Calculated properties

Formula  System  Theory  Remark  Result
coherent Si0.5Ge0.5/Si(001) heterostructure with Si0.5Ge0.5 strained to the substrate  Ge atom (bonded to 3 Si at 2.37 to 2.40 Å and 1 Ge at 2.44 Å; 3.9 Å from the defect's centre; 4.9 Å into the Si0.5Ge0.5 from the interface) at a Ge vacancy (charge 0; 2.1 Å into the Si0.5Ge0.5 from the interface) in a stack  PBEsol ΔSCF on HSE06 geometries  atoms' shifts narrowly missed their lab check; one small model of the interface  Ge 2p core-level shift (CLS) referenced to the same atom in the defect-free cell -0.11 eV; Ge 2p chemical shift due to initial-state effects, relative to the same atom in the defect-free system -0.05 eV; final-state contribution to the Ge 2p core-level shift relative to the same atom without the defect -0.06 eV
GeO2-covered Ge(001)  Ge atom (bonded to 2 O at 1.75 to 2.04 Å and 2 Ge at 2.43 to 2.45 Å; 2.5 Å from the defect's centre; 1.0 Å into the Ge from the interface) at interstitial H (charge +1; 0.1 Å into the amorphous GeO2 from the interface) in a stack  r²SCAN ΔSCF on HSE06 geometries  atoms' shifts narrowly missed their lab check; one small model of the interface  Ge 2p core-level binding-energy shift ΔEB from the average peak position inside the pristine germanium 1.53 eV